DFT results

Within MACE-MPA-0 (machine-learned potential), trigonal selenium (remark: doubtful: it includes the strain energy of another functional's geometry) is found to have an energy relative to the C2/m phase of -103.9 meV/atom. Mg₃ZnO₄ [Cmmm] was studied in r2SCAN+rVV10 (remark: doubtful: it includes the strain energy of another functional's geometry), where its energy relative to the C2/m phase equals 0.74 meV/atom. Within DFT (PBE), titanium monoxide [P6₃/mmc] (remark: doubtful: it includes the strain energy of another functional's geometry) is found to have an energy relative to the C2/m phase of 69.36 meV/atom. Within DFT-LDA, rhombohedral BaBiO3 [R-3] (remark: doubtful: it includes the strain energy of another functional's geometry) is found to have an energy relative to the C2/m phase of 2.03 meV/atom. MgZnO₂ [R3̄m] was studied in r2SCAN meta-GGA (remark: doubtful: it includes the strain energy of another functional's geometry), where its energy relative to the C2/m phase equals 2.63 meV/atom. bismuth monoiodide [P6₃/mmc] was studied in SCAN (remark: doubtful: it includes the strain energy of another functional's geometry), where its energy relative to the C2/m phase equals 799.6 meV/atom. Within revPBE, NbTi3O8 [P2/m] is found to have an energy relative to the C2/m phase of -1.51 meV/atom.